First-principles data

hybrid DFT (HSE06) predicts that the C–vacancy complex (C<sub>Si</sub>–V<sub>O</sub>) in alpha-quartz silica (charge +1, spin 1/2, about C1 symmetry, nucleus: O with 2 Si at 1.62 Å, 1.62 Å from the atom with the most spin, the lower in isotropic coupling's size of 2 such) (remark: this charge is never the stable one) has a net p spin on the atom (in its PAW sphere) of 0.031 electrons.
hybrid DFT (HSE06) gives the C–vacancy complex (C<sub>Al</sub>–V<sub>Al</sub>) in sapphire (alumina) (charge +3, spin 5/2, about C1 symmetry, nucleus: O with 4 Al at 1.86 to 2.08 Å, 2.43 Å from the atom with the most spin) a net p spin on the atom (in its PAW sphere) of 0.149 electrons.
hybrid DFT (HSE06) gives the F–N complex (F<sub>O</sub>–N<sub>i</sub>) in monoclinic hafnium oxide in P2<sub>1</sub>/c (charge +1, spin 1/2, on the O site with 3 Hf at a mean 2.08 Å, about C1 symmetry, nucleus: N with 1 O at 1.39 Å and 4 Hf at 2.20 to 2.92 Å, part of the defect and with the most spin) (remark: this charge is never the stable one) a net p spin on the atom (in its PAW sphere) of 0.501 electrons.
hybrid DFT (HSE06) predicts that the P–vacancy complex (P<sub>Si</sub>–V<sub>N</sub>) in beta-silicon nitride in P6<sub>3</sub>/m (charge +1, spin 1/2, on the N site with 3 Si at a mean 1.74 Å, about C1 symmetry, nucleus: N with 1 P at 1.68 Å and 2 Si at 1.76 to 1.77 Å, 1.68 Å from the atom with the most spin) (remark: this charge is never the stable one) has a net p spin on the atom (in its PAW sphere) of 0.049 electrons.
hybrid DFT (HSE06) predicts that the N–vacancy complex (N<sub>O</sub>–V<sub>O</sub>) in monoclinic gallium oxide (charge +2, spin 1/2, on the O site with 4 Ga at a mean 2.01 Å and the O site with 3 Ga at a mean 1.87 Å, about C1 symmetry, nucleus: O with 3 Ga at 1.84 to 1.96 Å, 2.96 Å from the atom with the most spin) has a net p spin on the atom (in its PAW sphere) of 0.019 electrons.
hybrid DFT (HSE06) gives a substitutional Ag impurity at the Ga site in IGZO in P2/m (Ga and Zn ordered in rows, charge +1, spin 1/2, about Cs symmetry, nucleus: O with 2 Zn at 1.99 to 2.00 Å, 1 Ga at 2.14 Å and 1 Ag at 2.25 Å, with the most spin) a net p spin on the atom (in its PAW sphere) of 0.526 electrons.